Computed values

crystal & symmetry & case & functional & remark & highest Γ-point phonon frequency [1/cm] \\
\hline
Ba$_2$SrCu$_3$O$_6$ & C2/m & +0.8% biaxial strain parallel to (100) & PBEsol & without LO-TO splitting & 446 \\
Rb$_5$KO$_2$Te & P4/mmm & - & r2SCAN & without LO-TO splitting & 296 \\
Cu2ZnTiS2Se2 & Fmm2 & - & HSE06 & without LO-TO splitting & 401 \\
TiRh$_5$ & Cmmm & under uniaxial strain of +2% in the [001] direction, other dimensions fixed & r2SCAN & without LO-TO splitting & 249 \\
Rb$_3$CuI$_2$ & Immm & ε$_{biax}$ = +1.5% in the (001) plane, all other strains zero & PBEsol & without LO-TO splitting & 76 \\
Al$_2$Zr$_2$O$_7$ & Fd$\bar{3}$m & - & MACE-MPA-0 (machine-learned potential) & without LO-TO splitting & 744 \\
InAl$_3$AsSb$_3$ & Cm & ε$_{biax}$ = +3% in the (001) plane, all other strains zero & PBEsol & without LO-TO splitting & 310 \\
Ba$_2$IrAgC & P4/mmm & - & MACE-MPA-0 (machine-learned potential) & without LO-TO splitting & 555 \\
SnGe3S2Se2 & R3m & -0.5% biaxial strain in the (0001) plane & PET-OMat-S (machine-learned potential) & without LO-TO splitting & 264 \\
NaInW$_2$O$_8$ & P$\bar{3}$m1 & - & PBEsol & without LO-TO splitting & 994 \\
Mg2Zr2Cd & I4/mmm & on the lattice of Mg2Zr2Zn & PBEsol & without LO-TO splitting & 296 \\
GaAl$_2$N$_3$ & Imm2 & at 20 GPa & r²SCAN+D3(BJ) & without LO-TO splitting & 826 \\